First-principles data

Q: What does r2SCAN+D3(BJ) give for the (10$\bar{1}$0) facet of Zn$_{2}$Al$_{7}$ (space group P$\bar{3}$1m, no. 162) (12.7 Å thick film)?
A: The surface energy per unit area is 1.25 J/m².

Q: What does GGA-PBEsol give for the (11$\bar{2}$0) facet of Co$_{5}$Cu (space group P$\bar{6}$m2, no. 187) (6.2 Å thick film)?
A: The surface energy per unit area is 2.79 J/m².

Q: What does r2SCAN+SOC give for the (11$\bar{2}$0) facet of Y$_{2}$C (diyttrium carbide) (space group P$\bar{3}$m1, no. 164) (7.1 Å thick film) (remark: doubtful: it includes the strain energy of another functional's geometry)?
A: The surface energy per unit area is 1.18 J/m².

Q: What does AM05 give for the (11$\bar{2}$0) facet of BaTa$_{2}$O$_{6}$ (barium metatantalate) (space group P$\bar{3}$1m, no. 162) (10.7 Å thick film) (remark: doubtful: it includes the strain energy of another functional's geometry)?
A: The surface energy per unit area is 0.84 J/m².

Q: What does r²SCAN give for the (100) surface of SrCaNb2O6 (space group I-42m) (11.2 Å film)?
A: The surface energy per unit area is 1.37 J/m².

Q: What does SevenNet-l3i5 (machine-learned potential) give for the (10-10) surface of CdZn2S2Se (space group P63mc) (6.8 Å film)?
A: The surface energy per unit area is 0.29 J/m².

Q: What does r²SCAN give for the (010) facet of Nb$_{2}$Te$_{3}$ (space group P2$_{1}$/m, no. 11) (8.9 Å thick film)?
A: The surface energy per unit area is 0.69 J/m².

Q: What does PET-OMat-S (machine-learned potential) give for the (100) facet of PuCu$_{2}$Si$_{2}$ (space group I4/mmm, no. 139) (5.9 Å thick film) (remark: not the ground state)?
A: The surface energy per unit area is 1.53 J/m².

Q: What does r2SCAN+SOC give for the (0001) facet of TaRu$_{3}$ (space group R$\bar{3}$m, no. 166) (21.9 Å thick film)?
A: The surface energy per unit area is 2.40 J/m².

Q: What does HSE give for a (112̄0) slab of potassium lithium lutetium antimonide (KLi₂LuSb₂) (space group P3̄m1) (d_slab = 11.5 Å)?
A: The surface energy per unit area is 0.49 J/m².

Q: What does PET-OMat-S (machine-learned potential) give for the (110) facet of SrScCuSeTe$_{2}$ (space group Cmcm, no. 63) (7.9 Å thick film)?
A: The surface energy per unit area is 0.38 J/m².

Task: estimate the PET-OMat-S (machine-learned potential) result for the (11$\bar{2}$0) facet of RbMgSbBr$_{6}$ (space group P312, no. 149) (7.1 Å thick film).
Answer: surface energy per unit area 0.08 J/m²

Task: estimate the EAM (force field) result for the (11$\bar{2}$0) facet of Pt$_{2}$Pd$_{7}$ (space group P$\bar{3}$1m, no. 162) (9.5 Å thick film).
Answer: surface energy per unit area 1.90 J/m²

Task: estimate the PET-OMat-S (machine-learned potential) result for the (11$\bar{2}$0) facet of BaHfAs$_{2}$ (space group P6$_{3}$/mmc, no. 194) (4.0 Å thick film).
Answer: surface energy per unit area 0.47 J/m²

Q: What does r²SCAN give for the (110) facet of Sc$_{4}$TiAs$_{5}$ (space group I4/m, no. 87) (11.9 Å thick film)?
A: The surface energy per unit area is 1.15 J/m².

Q: What does HISS give for the (10$\bar{1}$0) facet of Ca$_{3}$ZnAl$_{3}$Ge$_{2}$ (space group P$\bar{6}$2m, no. 189) (12.1 Å thick film) (remark: doubtful: it includes the strain energy of another functional's geometry)?
A: The surface energy per unit area is 0.91 J/m².

Q: What does r²SCAN give for the (100) surface of HfTi2N2 (space group Immm) (6.2 Å film)?
A: The surface energy per unit area is 2.99 J/m².

Task: estimate the EAM (force field) result for the (100) facet of NiFe (space group P4/nmm, no. 129) (4.9 Å thick film).
Answer: surface energy per unit area 1.98 J/m²

Task: estimate the r²SCAN result for the (100) facet of K2NiF4-type C2S (5.3 Å thick film).
Answer: surface energy per unit area 1.43 J/m²

Task: estimate the GGA-PBEsol result for the (110) surface of V2AuS4 (space group Imm2) (6.1 Å film).
Answer: surface energy per unit area 1.11 J/m²

Q: What does PET-OMat-S+D3(BJ) (machine-learned potential) give for the (100) facet of KAuBr$_{3}$ (space group C2/m, no. 12) (10.8 Å thick film)?
A: The surface energy per unit area is 0.23 J/m².

Q: What does GGA-PBEsol give for the (110) surface of rutile TiO2 (space group P42/mnm) (9.8 Å film)?
A: The surface energy per unit area is 0.85 J/m².
Experiment gives TiO2 (rutile, P42/mnm) a mean surface energy of 2.2 J/m² (calorimetry).

Task: estimate the DFT-LDA result for the (110) facet of Mg$_{3}$PtAu$_{2}$ (space group P4/mmm, no. 123) (9.0 Å thick film) (remark: doubtful: it includes the strain energy of another functional's geometry).
Answer: surface energy per unit area 1.19 J/m²

Q: What does HSE give for the (10$\bar{1}$0) facet of Rh$_{7}$Co$_{2}$ (space group P$\bar{3}$1m, no. 162) (7.9 Å thick film) (remark: not the ground state; doubtful: it includes the strain energy of another functional's geometry)?
A: The surface energy per unit area is 2.08 J/m².

Task: estimate the DFT-LDA result for the (11$\bar{2}$0) facet of TlCrVI$_{6}$ (space group P312, no. 149) (3.5 Å thick film) (remark: doubtful: it includes the strain energy of another functional's geometry).
Answer: surface energy per unit area 0.30 J/m²

Task: estimate the GGA-PBEsol result for the (001) facet of La$_{2}$Pd$_{2}$Au$_{3}$ (space group C2/m, no. 12) (20.1 Å thick film).
Answer: surface energy per unit area 1.29 J/m²

Q: What does SevenNet-0 (machine-learned potential) give for the (110) facet of Mn$_{2}$FePdNi$_{2}$ (space group P4mm, no. 99) (3.9 Å thick film)?
A: The surface energy per unit area is 1.30 J/m².

Task: estimate the GGA-PBEsol result for the (100) facet of BaMg$_{2}$As$_{2}$ (space group I4/mmm, no. 139) (4.3 Å thick film).
Answer: surface energy per unit area 0.65 J/m²

Q: What does HSE give for the (11$\bar{2}$0) facet of MgLa$_{2}$HfO$_{6}$ (space group R$\bar{3}$, no. 148) (5.7 Å thick film) (remark: doubtful: the reference from which the result counts may be unsound)?
A: The surface energy per unit area is 1.02 J/m².

Q: What does BEEF-vdW give for the (110) facet of Ti$_{3}$TaNb (space group C2/m, no. 12) (6.4 Å thick film) (remark: doubtful: it includes the strain energy of another functional's geometry)?
A: The surface energy per unit area is 2.17 J/m².

Q: What does HISS give for the (100) facet of Ti$_{2}$NbAl$_{5}$ (space group I4/mmm, no. 139) (3.9 Å thick film) (remark: doubtful: it includes the strain energy of another functional's geometry)?
A: The surface energy per unit area is 2.02 J/m².

Task: estimate the GGA-PBEsol result for the (110) facet of L21 Rh$_{2}$CuSn (6.5 Å thick film).
Answer: surface energy per unit area 1.80 J/m²